Nb2Se9 (C2/c), neutral Se vacancy (site 2 of 5), 44-atom cell, Se-rich
functional: HSE06+D3(BJ)
remark: doubtful: it includes the strain energy of another functional's geometry
formation enthalpy: 1.61 eV

AgPd5InSb (I4mm)
functional: optB88-vdW
remark: doubtful: it includes the strain energy of another functional's geometry
mixing energy relative to Ag₆InSb and Pd₆InSb in the I4/mmm structure: -53.84 meV per atom

(110) Mg₃Gd₂Ni₂ surface (Cmmm), 7.6-Å-thick slab
functional: DFT-HSE06
net magnetization: 2.14 μ_B/atom

Y₂CSe (P6₃/mmc), substitutional arsenic on the carbon site, 1/8 substitution
functional: DFT-PBEsol
substitution energy: -1.76 eV

(100) Cs₂MoOF₅ surface (I4mm), 9.7-Å-thick slab
functional: SevenNet-l3i5+D3(BJ) (machine-learned potential)
surface energy: 0.21 J m⁻²

Sc₃GeN (Cmcm), substitutional hafnium on the scandium site (14-fold site), 1/18 substitution
functional: r²SCAN+SOC
remark: doubtful: it includes the strain energy of another functional's geometry
substitution energy: 0.08 eV

ZnCu₃Sn₃SiP₈ (C2)
functional: DFT-r2SCAN
formation energy from the elements: -0.11 eV per atom

(010) La₃Ni₃Ge₂ surface (Cmcm), 10.3-Å-thick slab
functional: r²SCAN+rVV10
work function φ: 2.43 eV

silicon monotelluride (C2), isolated sheet, 2L
functional: vdW-DF-cx
ionization potential (IP): 4.22 eV

(001) Sc₅Sb₄Te surface (I4/m), 8.7-Å-thick slab
functional: PET-OMat-S (machine-learned potential)
surface energy: 0.47 J m⁻²

Fe3Al2Si (P63/mmc)
functional: DFT-HSE06
net magnetization: 1.05 μ_B/atom

LaGaTeSe (Pm)
functional: DFT-r2SCAN
bulk modulus B: 52 GPa